DFT results

Mn at the Σ9 (221)[1-10] symmetric tilt grain boundary in bcc Mo, most stable site, one solute atom per 0.89 nm² by r2SCAN → shortest Mn-Mo distance from the solute 2.36 Å, net atomic charge of the Mn solute (Bader) -0.15 e, Hirshfeld magnetic moment of the Mn solute 2.37 Bohr magnetons, manganese solute atomic volume from Voronoi analysis 14.1 Å³